First-principles data

Task: estimate the r²SCAN+rVV10 result for monoclinic (P21/c) ZrO2 (clamped to the polar phase's (111) plane at +3% biaxial strain, in its own lowest orientation).
Answer: mean Z* of Zr 5.32 e and mean Z* of O -2.66 e